Computed values

| crystal | space group | method | result |
|---|---|---|---|
| Ti₃WC₄ | I4/mmm, No. 139 | r²SCAN | bulk modulus 301 GPa |
| AgCu₇F₁₂ | R3̄, No. 148 | r²SCAN+U | nearest neighbours (Cu–F) 1.95 Å; nearest neighbours (Ag–F) 2.57 Å |
| LiY4Se5 | I4/m | r²SCAN | absorption of a small sphere in water (400 to 700 nm) 23 μm²/μm³; absorption of a small sphere in water (700 to 1350 nm) 21 μm²/μm³ |
| PbY2CoO6 | P21/c | r²SCAN+U | nearest neighbours (Co–O) 2.06 Å; nearest neighbours (Pb–O) 2.15 Å; nearest neighbours (Y–O) 2.24 Å |
| YNiP | P6₃/mmc, No. 194 | r²SCAN | states at the Fermi level 0.47 per eV per atom |
| ScMnP | P6̄2m, No. 189 | r²SCAN | reflectance (450 nm) 37 %; reflectance (550 nm) 51 %; reflectance (633 nm) 50 %; reflectance (650 nm) 50 % |
| Sr₂AgF₈ | Immm, No. 71 | r²SCAN | mean Bader charge (Ag) 1.54 e; mean Bader charge (Sr) 1.74 e; mean Bader charge (F) -0.63 e |
| YAu₂Al₄Si | P4/nmm, No. 129 | r²SCAN | mean Bader basin volume (Y) 16.2 Å³; mean Bader basin volume (Au) 35.8 Å³; mean Bader basin volume (Al) 7.8 Å³; mean Bader basin volume (Si) 28.2 Å³ |
| Na4Al3Ge3O12I | P-43n | r²SCAN | field gradient Vzz (Na) 0.58 ×10²¹ V/m²; field gradient's asymmetry (Na) 0.00; quadrupole coupling size (Na) 1.47 MHz; highest NQR line (Na) 0.735 MHz; field gradient Vzz (Al) 0.018 ×10²¹ V/m²; field gradient's asymmetry (Al) 0.00 |
| C₇H₁₂O₁₀SZn | Cc, No. 9 | r²SCAN + SOC | valence spin splitting 0.00 meV; conduction spin splitting 0.00 meV |
| Na₃NiCr₂S₆ | C2/m, No. 12 | HSE | calculated least direct gap 0.84 eV |
| Sc₅TiIr₆ | Immm, No. 71 | r²SCAN | mean Bader charge (Sc) 1.63 e; mean Bader charge (Ti) 1.60 e; mean Bader charge (Ir) -1.63 e |
| La₄BiNSe₂ | Cmcm, No. 63 | r²SCAN+rVV10 | colour CIELAB (L*) 61; colour CIELAB (a*) -2; colour CIELAB (b*) -3; colour CIELAB (C*) 4 |
| LiBa3TcO6 | C2/c | r²SCAN | volume 15.6 Å³ per atom |
| SrAsH | P2₁/m, No. 11 | r²SCAN | calculated least direct gap 1.05 eV |
| ReAl6 | Cmcm | r²SCAN | nearest neighbours (Al–Al) 2.51 Å; nearest neighbours (Re–Al) 2.52 Å |
| Hf₆PdBi₂ | P6̄2m, No. 189 | r²SCAN | colour CIELAB (L*) 77; colour CIELAB (a*) 1; colour CIELAB (b*) 3; colour CIELAB (C*) 3 |
| Na3Sr2US6 | C2/m | r²SCAN+rVV10 | field gradient Vzz (Sr) 2.82 ×10²¹ V/m²; field gradient's asymmetry (Sr) 0.20; quadrupole coupling size (Sr) 20.8 MHz; highest NQR line (Sr) 3.45 MHz |
| CuMg2TeO6 | P1 | HSE | calculated band gap 3.77 eV |
| LiPbBrF₂ | Cmcm, No. 63 | r²SCAN | distance to the next valence band 0.00 eV |
| NiPd₂Te₂ | Ibam, No. 72 | HSE | calculated band gap 0.00 eV |
| Cu₂SiTe₄ | P4̄2m, No. 111 | r²SCAN+rVV10 | width of hyperbolic range 0.00 eV; mean interband ε2 from 800 to 2500 nm 11 |
| Fe₄RhIr | C2/m, No. 12 | r²SCAN | resistivity times mean free path along worst axis 12.9 ×10⁻¹⁶ Ω m²; spin polarisation of current 47 % |
| AgInGa₂ | P2₁/m, No. 11 | r²SCAN | field gradient Vzz (Ga) -3.30 ×10²¹ V/m²; field gradient's asymmetry (Ga) 0.22; quadrupole coupling size (Ga) 13.7 MHz; highest NQR line (Ga) 6.88 MHz |